Simulation summary

When praseodymium titanate (#4) is calculated with r2SCAN, the shear modulus is 76.3 GPa, the Young's modulus is 197 GPa, the Poisson ratio is 0.29, the density is 5.87 g/cm³, the hydrostatic bulk modulus is 149 GPa and the universal anisotropy index is 0.62.
When Cs3Ce2BiTe6 (#12) is calculated with r2SCAN+rVV10, the largest spin moment within a sphere is 1.05 μB.
When BaSr3Cu4 (P3m1) is calculated with r2SCAN+rVV10, the electrons per atom (filled shells, Ba 5p) is 6.0, the band centre from the Fermi level (filled shells, Ba 5p) is -14.26 eV, the electrons per atom (filled shells, Cu 3d) is 9.9 and the band centre from the Fermi level (filled shells, Cu 3d) is -3.04 eV.
We ran r2SCAN+rVV10 on Na2CePaTe4 (#10) and found that its site moments (Ce) is 1.15 μB and its site moments (Pa) is 1.47 μB.
We ran r2SCAN+rVV10 on beta-cesium lead iodide dibromide and found that its calculated least direct gap with spin-orbit coupling is 1.01 eV.
We ran r2SCAN on Mg6Rh2Ag (#136) and found that its unscreened plasma energy of free electrons is 4.64 eV, its least unscreened plasma energy over polarisations is 4.38 eV, its lowest plasmon is 12.36 eV, its plasmonic quality −ε1/ε2 at 633 nm is 0.48, its sunlight absorbed by an opaque piece is 33 % and its daylight through a 10 nm film is 33 %.
When Li2Hg(HF2)F4 (#12) is calculated with HSE06, the sizes of the largest moments within atomic spheres (Hg) is 0.36 μB and the sizes of the largest moments within atomic spheres (F) is 0.16 μB.
When CaPb2TeO6 (#14) is calculated with r2SCAN with spin–orbit coupling, the valence spin splitting is 0.00 meV, the valence spin splitting coefficient α is 0.00 eV Å, the conduction spin splitting is 0.00 meV and the conduction spin splitting coefficient α is 0.00 eV Å.
When Ca2MgIr2 (#71) is calculated with r2SCAN, the mean interband ε2 from 800 to 2500 nm is 16.
We ran r2SCAN on SrZr3N4 (R-3m) and found that its unscreened plasma energy of free electrons is 4.63 eV, its least unscreened plasma energy over polarisations is 3.92 eV, its lowest plasmon is 2.17 eV, its width of clear window above plasmon is 0.31 eV, its plasmonic quality −ε1/ε2 at 633 nm is 2.5 and its sunlight absorbed by an opaque piece is 39 %.
When Fr3SiSe3 (#12) is calculated with r2SCAN+rVV10, the electrons per atom (filled shells, Si 3p) is 2.4, the electrons per atom (filled shells, Se 4p) is 5.0 and the band centre from the valence band top (filled shells, Se 4p) is -1.39 eV.
We ran r2SCAN+rVV10 on BaCuPS4 (#82) and found that its shear modulus is 10.9 GPa, its Young's modulus is 29.8 GPa, its Poisson ratio is 0.37, its density is 3.33 g/cm³, its hydrostatic bulk modulus is 34.3 GPa and its universal anisotropy index is 1.7.
When CeSeSI2 (C2/m) is calculated with r2SCAN+rVV10, the band centre from the valence band top (filled shells, S 3p) is -2.73 eV, the electrons per atom (filled shells, I 5p) is 5.2 and the band centre from the valence band top (filled shells, I 5p) is -1.69 eV.
When AgAsO2 (C2) is calculated with r2SCAN shifted to the HSE06 gap, the refractive index at long wavelengths is 2.00, the electronic permittivity is 3.99, the refractive index at 589 nm is 2.06, the birefringence at long wavelengths is 0.110, the birefringence at 589 nm is 0.130 and the Abbe number is 22.
When Ba2Ca(BO3)2 (#166) is calculated with r2SCAN with spin–orbit coupling, the valence spin splitting is 0.00 meV, the valence spin splitting coefficient α is 0.00 eV Å, the conduction spin splitting is 0.00 meV and the conduction spin splitting coefficient α is 0.00 eV Å.
We ran r2SCAN on ZrIr4Sn6 (#121) and found that its interband ε2 (0.5 eV) is 55, its interband ε2 (0.75 eV) is 23, its interband ε2 (1 eV) is 12, its interband ε2 (1.25 eV) is 13, its interband ε2 (1.5 eV) is 12 and its interband ε2 (2 eV) is 11.
When RbNaMgO2 (#15) is calculated with HSE06, the calculated least direct gap is 4.26 eV and the calculated band gap with spin-orbit coupling is 4.25 eV.
When BaSrNp2O6 (#65) is calculated with r2SCAN, the electron density of states mass is 2.4 m_e, the effective density of conduction states at 300 K is 9.5e+19 per cm³, the distance to the next conduction band of its spin is 0.04 eV, the hole mass is 2.5 m_e, the hole density of states mass is 4.0 m_e and the effective density of valence states at 300 K is 2e+20 per cm³.
We ran r2SCAN+rVV10 on BaHgSnS4 (#34) and found that its field gradient Vzz (Sn) is -11.3 ×10²¹ V/m² and its field gradient's asymmetry (Sn) is 0.59.
When TiVFe (#63) is calculated with r2SCAN, the quadrupole coupling size (V) is 1.67 MHz, the highest NQR line (V) is 0.326 MHz, the field gradient Vzz (Fe) is -1.65 ×10²¹ V/m² and the field gradient's asymmetry (Fe) is 0.02.
When Tl5AsTe (#11) is calculated with r2SCAN+rVV10, the plasma frequency is 1.14 eV, the rms Fermi velocity is 3.08 ×10⁵ m/s, the resistivity times mean free path is 132 ×10⁻¹⁶ Ω m², the lowest plasma frequency is 0.85 eV, the highest plasma frequency is 1.32 eV and the resistivity times mean free path along best axis is 100 ×10⁻¹⁶ Ω m².
When rubidium bromate (#160) is calculated with r2SCAN with spin–orbit coupling, the valence spin splitting is 3 meV, the valence spin splitting coefficient α is 0.07 eV Å, the conduction spin splitting is 6 meV and the conduction spin splitting coefficient α is 0.18 eV Å.
We ran r2SCAN+rVV10 on RbInS2 (#15) and found that its bulk modulus is 30 GPa.
We ran r2SCAN on PdInGa (#62) and found that its quadrupole coupling size (In) is 82.7 MHz, its highest NQR line (In) is 13.2 MHz, its field gradient Vzz (Ga) is -2.02 ×10²¹ V/m², its field gradient's asymmetry (Ga) is 0.29, its quadrupole coupling size (Ga) is 8.35 MHz and its highest NQR line (Ga) is 4.23 MHz.